First-principles data

CuGdO2 [P63/mmc, No. 194], pressure: 4.5 GPa by DFT-PBEsol -> frequency of the lowest Γ-point optical mode (negative values denote imaginary frequencies) 20.85 cm⁻¹
ordered Ge0.375Si0.625 [R3m, No. 160], ε_[0001] = -0.8%, uniaxial by DFT-PBEsol -> frequency of the lowest Γ-point optical mode (negative values denote imaginary frequencies) 57.81 cm⁻¹